DFT results

We ran r2SCAN on HSE06 geometries on vanadium (V, which isn't a vacancy) on B's site in BN (F-43m) (charge +1, spin 1/2, about D2d symmetry, nucleus: B with 4 N at 1.53 to 1.57 Å, 2.63 Å from the atom with the most spin, mean of 8 alike) (remark: in a test radical the isotropic part was over 25% off the all-electron value) and found that its isotropic ¹¹B hyperfine coupling a is 13.4 MHz and its axial ¹¹B hyperfine coupling b (A∥ = a + 2b) is 1.71 MHz.